DFT results

We ran r2SCAN+rVV10 on a shorted BaTiO3 FeCAP (P4mm phase, (001) orientation) with RuO2-terminated SrRuO3(001) on both sides (21 cation planes thick, ending in BaO, cubic perovskite SrRuO3 strained to fit the film, abrupt single-domain model, at the interface that the polarization points away from) (remark: not checked against measurements) and found that its areal density of contacts from the film's O to the electrode's Ru is 6.4 per nm², its shortest length of contacts from the film's O to the electrode's Ru is 1.97 Å, its mean length of contacts from the film's O to the electrode's Ru is 1.97 Å, its areal density of contacts from the film's Ba to the electrode's O is 25.4 per nm², its shortest length of contacts from the film's Ba to the electrode's O is 2.89 Å and its mean length of contacts from the film's Ba to the electrode's O is 2.89 Å.